Q: What does r2SCAN meta-GGA give for a self-trapped hole (STH) in scheelite-type MoCaO4?
A: The polaron binding energy is 0.41 eV, the trap level above the valence band edge is 1.33 eV, the lattice deformation energy is 0.92 eV and the hopping activation energy Ea is 0.08 eV.

Task: estimate the r²SCAN+rVV10 result for the (010) surface of Ba2TiS4 (P21/m) (ending in S over Ba2TiS2).
Answer: energy of occupied surface states above the valence band maximum 0.17 eV and half the trace of the surface stress tensor (tensile positive) 0.1 N/m

Task: estimate the HSE06 hybrid DFT result for a vacancy of B next to a vacancy of N in BN (F-43m).
Answer: ε(+2/+1) − Ev 1.16 eV, Ec − ε(+2/+1) 4.64 eV, ε(+1/0) − Ev 1.82 eV, Ec − ε(+1/0) 3.97 eV, ε(0/-1) − Ev 2.42 eV and Ec − ε(0/-1) 3.37 eV

Q: What does HSE06 hybrid DFT give for the (11-1) surface of Cu2ZnSiSe3S (Cm) (ending in Cu over Se, from the bulk band edges)?
A: The EA is 4.3 eV.

Q: What does HSE06 hybrid DFT give for P on Ge's site next to a vacancy of Ge in alpha-quartz GeO2 (P3121) (remark: the host may rearrange around P_Ge–v_Ge(+1); P_Ge–v_Ge can rearrange into a lower defect; v_Ge can rearrange into a lower defect)?
A: The pairing energy for Fermi level at the host's own trapped hole's level (positive = bound) is 1.27 eV and the pairing energy for EF = Ev + Eg/2 (positive = bound) is 1.27 eV.

Q: What does HSE06 hybrid DFT give for the (100) face of FeBF5 (C2/c) (outermost layer F, subsurface F and FeBF, from the bulk band edges)?
A: The EA is 2.4 eV.

Q: What does r2SCAN meta-GGA give for the (011) face of Ag2Mg10Y (Fmmm) (outermost layer YMg4, subsurface Mg and, on the other side, outermost layer Mg, subsurface Mg and Mg2Ag2)?
A: The average surface energy is 0.86 J/m^2 and the half the trace of the mean surface stress tensor (tensile positive) is 0.6 N/m.

Task: estimate the r2SCAN meta-GGA result for a randomly substituted solid solution of Be0.625Zn0.375SiN2 (Pna21).
Answer: V/N 9 A^3/atom